{"formula": "PbGe2Si5", "sg": "R3m", "xc": "HSE06", "remark": "doubtful: it includes the strain energy of another functional's geometry", "formation energy [eV/atom]": 0.18}
{"formula": "Zn2HgCdTe4", "sg": "I-4", "xc": "PET-OMat-S (machine-learned potential)", "shear modulus (Hill average) [GPa]": 17.38, "Young's modulus (Hill average) [GPa]": 45.22, "elastic constant C11 [GPa]": 52.40, "elastic constant C12 [GPa]": 31.20, "elastic constant C13 [GPa]": 30.61, "elastic constant C33 [GPa]": 50.99}
{"formula": "Ta2W4Mo", "sg": "R-3m", "case": "+1.6% uniaxial strain along [0001]", "xc": "PBEsol", "volume [Å³/atom]": 16.2}
{"formula": "AlCuBe2Te4", "sg": "I-42m", "xc": "r2SCAN", "remark": "without LO-TO splitting", "highest zone-center phonon [cm-1]": 466}
{"formula": "Bi2AuNi", "sg": "P-3m1", "xc": "r2SCAN+rVV10", "remark": "doubtful", "mean Fermi velocity [10⁵ m/s]": 6.648}
{"formula": "K4Na2PAs", "sg": "P-6m2", "case": "on the lattice of K4Na2PSb", "xc": "HISS", "lowest optical phonon at the zone centre (negative if imaginary) [cm⁻¹]": 60.43}
{"formula": "Hg2Ge2P3Sb", "sg": "C2", "case": "lattice fixed to that of Cd2Ge2P3Sb", "xc": "r2SCAN", "remark": "without LO-TO splitting", "highest zone-center phonon [cm-1]": 361}
{"formula": "Zr3S3Se2Te", "sg": "P3m1", "xc": "r2SCAN+D3(BJ)+SOC", "density of states within about 0.2 eV of the Fermi level [states/eV per atom]": 0.183}
{"formula": "CuPtF6", "sg": "R-3", "xc": "rVV10", "remark": "doubtful: it includes the strain energy of another functional's geometry", "formation energy [eV/atom]": -1.53}
{"formula": "ZrCdK2O4", "sg": "I-4", "xc": "r2SCAN", "static dielectric constant": 9.1}
{"formula": "Al2ZnNiBa", "sg": "I4mm", "xc": "PBEsol", "remark": "without LO-TO splitting", "highest zone-center phonon [cm-1]": 270}
{"formula": "Pb4SSe2Te", "sg": "P2/m", "xc": "GFN1-xTB (tight binding)", "volume [Å³/atom]": 26.3}
{"formula": "Zr4Nb4AlGa3", "sg": "Amm2", "xc": "PET-MAD-S 1.6 (machine-learned potential)", "highest zone-centre vibration of the computed cell [cm⁻¹]": 317.4}
{"formula": "Al2Ga3As3P2", "sg": "Cm", "case": "+2.25% [001]/[010] shear strain", "xc": "HSE06", "theoretical smallest direct gap [eV]": 2.123, "energy relative to the unstrained cell [meV/atom]": 2.157, "shear stress [GPa]": 1.402}
{"formula": "GaAl4N2P3", "sg": "I-4m2", "xc": "HSE06", "theoretical smallest direct gap [eV]": 0.581}
{"formula": "SnSiS4", "sg": "I-4", "xc": "PBEsol", "volume [Å³/atom]": 24.6}
{"formula": "Ru2TiY", "sg": "P4/mmm", "xc": "vdW-DF-cx", "density of states within about 0.2 eV of the Fermi level [states/eV per atom]": 0.465, "mean Fermi velocity [10⁵ m/s]": 6.052}
{"formula": "TiScN", "sg": "P3m1", "xc": "PBEsol", "resistivity times mean free path, ρλ (in the basal plane) [10⁻¹⁶ Ω m²]": 14.95, "resistivity times mean free path, ρλ (along c) [10⁻¹⁶ Ω m²]": 22.83}
{"formula": "CrVC", "sg": "P3m1", "xc": "PBEsol+SOC", "density of states within about 0.2 eV of the Fermi level [states/eV per atom]": 0.563}
{"formula": "Co2ZrHfAs2", "sg": "P-4m2", "xc": "PBEsol+U", "remark": "doubtful", "electron effective mass [m_e]": 0.50}
{"formula": "Hg2Cd3S5", "sg": "I-4m2", "xc": "PBEsol", "remark": "without LO-TO splitting", "highest zone-center phonon [cm-1]": 280}
{"formula": "cubic AlAs", "xc": "MS2", "theoretical band gap [eV]": 1.80, "measured": "band gap = 2.16 eV (298 K)"}
{"formula": "HgCd2MgS4", "sg": "Pm", "xc": "rSCAN", "remark": "doubtful: it includes the strain energy of another functional's geometry", "formation energy [eV/atom]": -0.86}
{"formula": "c-Hf3N4", "case": "+3% [110] uniaxial strain, lateral dimensions fixed", "xc": "LC-ωPBE", "theoretical smallest direct gap [eV]": 6.775, "measured": "unstrained Hf3N4 (cubic (c-Hf3N4), I-43d): band gap = 1.8 eV"}
{"formula": "Cd2Ba", "sg": "P6/mmm", "xc": "r2SCAN", "remark": "doubtful: it relaxed to a cell whose proportions differ from the given one's by over 8%", "theoretical band gap [eV]": 0.00}
{"formula": "Mo2WSe6", "sg": "Cm", "xc": "rVV10", "volume [Å³/atom]": 21.3}
{"formula": "Ag2RbFrTe2", "sg": "P-3m1", "case": "under an applied pressure of 4.5 GPa", "xc": "HISS", "theoretical smallest direct gap [eV]": 1.936}
{"formula": "Pt4Pd4Zr", "sg": "Cm", "xc": "PBEsol", "bulk modulus [GPa]": 232}
{"formula": "CsMgTlF4", "sg": "I4mm", "xc": "GW (G₀W₀@PBEsol)", "theoretical smallest direct gap [eV]": 6.700}
{"formula": "V2MoCr", "sg": "F-43m", "case": "+1.5% biaxial strain in the (001) plane", "xc": "HSE06", "density of states within about 0.2 eV of the Fermi level [states/eV per atom]": 0.731, "mean Fermi velocity [10⁵ m/s]": 5.711, "energy relative to the unstrained cell [meV/atom]": 6.474, "mean in-plane stress, positive in tension [GPa]": 5.382}
{"formula": "Sn2ZnBeP2As2", "sg": "P1", "xc": "r2SCAN+SOC", "remark": "doubtful", "electron effective mass [m_e]": 0.24}
{"formula": "SnZnSe", "sg": "P3m1", "case": "lattice fixed to that of HgSnSe", "xc": "LDA", "theoretical band gap [eV]": 0.00}